First-principles data

- Cu₄CdZnGe₂S₈ (P-42m): r²SCAN ΔEf -0.54 eV atom⁻¹
- AgCd₂GaO₄ (I-42m): r²SCAN ΔEf -1.26 eV atom⁻¹
- CuCd₂InS₄ (I-4): r²SCAN ΔEf -0.72 eV atom⁻¹
- SrCdSb (C2/m): r2SCAN+rVV10 ΔEf -0.81 eV atom⁻¹
- CuBe₂GaS₄ (I-42m): HSE06 ΔEf -0.93 eV atom⁻¹
- Ta₃Al (Pm-3n): r²SCAN ΔEf -0.15 eV atom⁻¹ [experimental value: Ta3Al (phase not stated): formation enthalpy = -37.2 kJ/mol (298 K, Knudsen effusion mass spectrometry)]
- Cu₂BeGeSe₄ (I-42m): r²SCAN ΔEf -0.43 eV atom⁻¹
- Ag₈In (I4/mmm): r²SCAN ΔEf -0.02 eV atom⁻¹